Computed values

Crystal; Symmetry; Theory; Remark; Enthalpy of formation [eV per atom]
Ni2SbTe2; P63/mmc; r2SCAN+rVV10; doubtful: it includes the strain energy of another functional's geometry; -0.29
Fe2Co3; I4/mmm; MACE-MPA-0 (machine-learned potential); -; -0.02
orthorhombic Ga2AlSb3; Imm2, #44; r2SCAN; -; -0.24
ScNbO4; I41/a; PBEsol; doubtful: it includes the strain energy of another functional's geometry; -3.16